Crystal	Space group	Case	Functional	Remark	Result
M'-yttrium tantalate	-	Ta_Y defect	r²SCAN with HSE06 band edges	-	E_ZPL (hole capture, initial charge +1) 4.01 eV; E_rel (h⁺ capture at q = +1) 0.81 eV; avg. phonon energy (h⁺ capture at q = +1) 77 meV; HR factor S, lower limit (h⁺ capture, charge state +1) 10.5; classical barrier height Eb for nonradiative h⁺ capture at q = +1 3.15 eV; peak photon energy emitted if hole capture by the +1 charge state is radiative 3.20 eV
MgGeAs2	I-42d	Ge on As's site	DD-RSH-CAM	-	zero-phonon line for electron capture in charge state 0 0.95 eV; structural relaxation energy after a defect of charge 0 captures an electron 0.23 eV; average phonon energy for electron capture in charge state 0 28 meV; Huang–Rhys factor S (lower bound, electron capture, q = 0) 8.3; classical barrier height Eb for radiationless electron capture at defect charge 0 0.55 eV; free-to-bound emission peak (radiative electron capture, initial q = 0) 0.71 eV
Ca3BN3	P4/mmm	B on N's site, site 2g at 0 0 0.33	HSE06	further charges may be stable	E(−/2−) - E_VBM 0.68 eV; E_CBM - E(−/2−) 0.64 eV
orthorhombic BeSiN2	Pna21	Si on N's site, site 4a at 0.08 0.62 0.37, in the growth that favours it most	r²SCAN with HSE06 band edges	further charges may be stable	midgap formation energy 7.16 eV
RbCuCl3 (rubidium copper trichloride)	C2/c	(0 0 1) surface plane, top layer Cl, then Cu, from the bulk band edges	r²SCAN	-	ionization potential (IP) 7.42 eV
DyMoB4(1 0 0) surface	Pbam	top layer B (out of DyMoB), then B, DyMoB (out of DyMoB2) and B, from the bulk band edges	HSE06	4f levels left out	conduction band minimum below the vacuum level 4.15 eV
Ba2LaNbO6	C2/m	La on Ba's site	r²SCAN with HSE06 band edges	further charges may be stable	number of unpaired electrons per defect of charge +1 0.00; number of unpaired electrons per defect of charge 0 1
zinc-blende ZnSe	F-43m	N on Se's site	HSE06	-	spin magnetic moment in the -1 charge state 0 μB